DFT results

According to r2SCAN+rVV10, BeGaI3 (space group Ama2) has a Ga 4s PDOS per atom integrated over occupied states of 1.9, a Ga 4s-band center vs. VBM (occupied states) of -3.33 eV, a Ga 4p PDOS per atom integrated over occupied states of 1.0, an I 5p PDOS per atom integrated over occupied states of 5.1 and an I 5p-band center vs. VBM (occupied states) of -2.10 eV. At the r2SCAN+rVV10 shifted to the HSE06 gap level, Cs2PoO3 (space group P321) shows an ordinary refractive index at 589 nm of 1.89 and a c-axis refractive index at 589 nm of 1.80. At the r2SCAN level, AgBiMo2O8 (space group I-4m2) shows an average QTAIM charge of Ag of 0.80 e, an average QTAIM charge of Bi of 2.17 e, an average QTAIM charge of Mo of 2.69 e and an average QTAIM charge of O of -1.04 e. According to r2SCAN, Ca2Pd7Al12 (space group P-6) has a Pd 4d PDOS per atom integrated over occupied states of 9.3, an occupied Pd 4d band center relative to the Fermi level of -4.06 eV, an Al 3p PDOS per atom integrated over occupied states of 2.3 and an occupied Al 3p band center relative to the Fermi level of -3.52 eV. At the r2SCAN+rVV10 level, KEuPSe4 (space group P2_1/m) shows a principal component of the electric field gradient at the potassium site of 0.99 ×10²¹ V/m², a quadrupole asymmetry parameter for potassium of 0.74, a K quadrupolar coupling constant C_Q (absolute value) of 1.45 MHz, a highest NQR transition frequency for K of 0.788 MHz, a principal component of the electric field gradient at the europium site of -7.25 ×10²¹ V/m² and a quadrupole asymmetry parameter for europium of 0.62. At the r2SCAN+U level, Ce2W3O12 (space group C2/c) shows a μ_Ce of 0.94 μ_B. At the r2SCAN level, Rh6ZnGa5 (space group Cmmm) shows a Rh–Ga nearest-neighbor distance of 2.57 Å and a Rh–Zn nearest-neighbor distance of 2.61 Å. According to r2SCAN, monoclinic KYW2O8 has a first-order pressure coefficient of the electronic gap of -0.1 meV/GPa, a calculated band gap volume deformation potential of 0.01 eV, a calculated change in the smallest direct energy gap per unit volumetric strain of 0.50 eV and a bulk modulus of 101 GPa.